Computed values

PbPtO2 (Imma) by r²SCAN → V/N 15.4 Å³ per atom
trigonal AgHf$_{2}$O$_{3}$(BO$_{3}$) (P321, #150) by r²SCAN → V/N 11.8 Å³ per atom
orthorhombic ZrRuP$_{2}$ (Pnma, #62) by r²SCAN+rVV10 → V/N 17.2 Å³ per atom
orthorhombic Sr$_{3}$GeBr$_{2}$ (Immm, #71) by r²SCAN+rVV10 → V/N 33.3 Å³ per atom
hexagonal MgRu$_{3}$Sb$_{3}$ (P$\bar{6}$m2, #187) by r²SCAN+rVV10 → V/N 18.3 Å³ per atom
monoclinic Bi$_{2}$SiSe$_{5}$ (C2/m, #12) by r²SCAN+rVV10 → V/N 27.8 Å³ per atom
orthorhombic ZnAl$_{2}$SnO$_{6}$ (Pna2$_{1}$, #33) by r²SCAN+rVV10 → V/N 10.3 Å³ per atom
monoclinic NaAgCuAuS$_{2}$ (P2$_{1}$/c, #14) by r²SCAN → V/N 19.7 Å³ per atom
monoclinic YScTi$_{2}$Fe$_{6}$Al$_{2}$ (Pm, #6) by r²SCAN → V/N 15.2 Å³ per atom
YRhSe3 (C2/m), no spin by r²SCAN+rVV10 → V/N 21.9 Å³ per atom
orthorhombic Ag$_{3}$AlGe$_{2}$ (Pmma, #51) by r²SCAN → V/N 18.9 Å³ per atom
triclinic Au$_{2}$O$_{3}$Se$_{3}$S (P1, #1) by r²SCAN+rVV10 → V/N 19.5 Å³ per atom